DFT results

| compound | space group | case | theory | remark | result |
|---|---|---|---|---|---|
| Ca2C2At | C2/c, monoclinic | (0 1 0) slab, 4.2 Å slab | HSE06 | doubtful | electronic DOS in a window of about ±0.2 eV centered on the Fermi energy 0.439 states/eV per atom |
| Zn5CdS2SeTe3 | Cm, monoclinic | - | GW (G0W0 from r2SCAN) | - | calculated band-gap energy 2.0 eV |